{"compound": "Ti3SiO6", "space_group": "Pca2_1", "method": "r2SCAN+U", "calculated density [g/cm³]": 4.19}
{"compound": "InVTe3", "space_group": "C2/c", "method": "r2SCAN+rVV10", "calculated density [g/cm³]": 6.07, "E_hull (compound itself excluded from the hull) [meV atom⁻¹]": 136, "cohesive energy [eV atom⁻¹]": 3.39, "D(EF) [per eV per atom]": 0.14}
{"compound": "TiRuO4", "space_group": "P21/c", "method": "r2SCAN", "calculated density [g/cm³]": 5.67, "E_hull (compound itself excluded from the hull) [meV atom⁻¹]": 13, "cohesive energy [eV atom⁻¹]": 5.97, "D(EF) [per eV per atom]": 0.21}
{"compound": "Mo4B", "space_group": "P4/nbm", "method": "r2SCAN", "calculated density [g/cm³]": 9.32, "E_hull (compound itself excluded from the hull) [meV atom⁻¹]": 295, "cohesive energy [eV atom⁻¹]": 5.66, "D(EF) [per eV per atom]": 0.72}
{"compound": "Mg3MoN4", "space_group": "P-1", "method": "r2SCAN", "calculated density [g/cm³]": 4.30, "cohesive energy [eV atom⁻¹]": 4.42}
{"compound": "Ga(CO3)F", "space_group": "P2_1/c", "method": "r2SCAN+rVV10", "calculated density [g/cm³]": 4.23, "E_hull (compound itself excluded from the hull) [meV atom⁻¹]": 50, "cohesive energy [eV atom⁻¹]": 5.26}
{"compound": "TaRh2", "space_group": "Pnma", "method": "r2SCAN", "calculated density [g/cm³]": 14.17, "cohesive energy [eV atom⁻¹]": 6.90, "D(EF) [per eV per atom]": 0.424}
{"compound": "LaHfSbO5", "space_group": "P2_1/c", "method": "r2SCAN+rVV10", "calculated density [g/cm³]": 7.59, "E_hull (compound itself excluded from the hull) [meV atom⁻¹]": 104, "cohesive energy [eV atom⁻¹]": 6.54}
{"compound": "CuTiSe2", "space_group": "R3m", "system": "no spin", "method": "r2SCAN", "calculated density [g/cm³]": 5.86, "cohesive energy [eV atom⁻¹]": 4.28, "D(EF) [per eV per atom]": 0.636}
{"compound": "Nb3Cr", "space_group": "Pm-3n", "method": "r2SCAN", "calculated density [g/cm³]": 7.97, "cohesive energy [eV atom⁻¹]": 5.60, "D(EF) [per eV per atom]": 1.044}
{"compound": "TiCoNi2Sb4", "space_group": "P3m1", "method": "r2SCAN+rVV10", "calculated density [g/cm³]": 7.95, "E_hull (compound itself excluded from the hull) [meV atom⁻¹]": 50, "cohesive energy [eV atom⁻¹]": 4.21, "D(EF) [per eV per atom]": 0.36}
{"compound": "Ir3V2O10", "space_group": "P4_2/mnm", "method": "r2SCAN", "calculated density [g/cm³]": 9.03, "E_hull (compound itself excluded from the hull) [meV atom⁻¹]": 26, "cohesive energy [eV atom⁻¹]": 5.55, "D(EF) [per eV per atom]": 0.40}
{"compound": "NaMg4", "space_group": "P-3", "method": "r2SCAN", "calculated density [g/cm³]": 1.59, "E_hull (compound itself excluded from the hull) [meV atom⁻¹]": 20, "cohesive energy [eV atom⁻¹]": 1.56, "D(EF) [per eV per atom]": 0.39}
{"compound": "Cu2P2O7", "space_group": "P-1", "method": "r2SCAN+rVV10", "calculated density [g/cm³]": 4.07, "cohesive energy [eV atom⁻¹]": 5.03, "measured": "Cu2P2O7 (C2/c): density 4.15 g/cm³"}
{"compound": "SrW4Ge", "space_group": "I4/mmm", "method": "r2SCAN", "calculated density [g/cm³]": 13.11, "E_hull (compound itself excluded from the hull) [meV atom⁻¹]": 292, "cohesive energy [eV atom⁻¹]": 6.21, "D(EF) [per eV per atom]": 0.34}
{"compound": "Ti2VCoZnSi", "space_group": "Pmmn", "method": "r2SCAN", "calculated density [g/cm³]": 5.92, "E_hull (compound itself excluded from the hull) [meV atom⁻¹]": 98, "cohesive energy [eV atom⁻¹]": 4.59, "D(EF) [per eV per atom]": 0.59}